Computed values

Formula  Space group  Method  Remark  Enthalpy of formation [eV per atom]
tetragonal Ir$_{2}$CaSrSi$_{2}$  P4mm  MS-PBEl  -  -0.7
hexagonal AlMgCu$_{6}$  P-6m2  LDA  doubtful: it includes the strain energy of another functional's geometry  -0.1
YPdAs  P63mc  TM  -  -1.2
tetragonal WCdBa$_{2}$O$_{6}$  I4/m  HSE06  -  -2.4
monoclinic Bi$_{3}$AuIn$_{2}$  Cm  HSE06  -  0.0
TiNb2Ru3  P4/mmm  PET-OMat-S (machine-learned potential)  -  -0.4
tetragonal PtTiY  P4/nmm  rSCAN  -  -0.9
LiThNTe  R-3m  PET-MAD-S 1.6 (machine-learned potential)  -  -1.7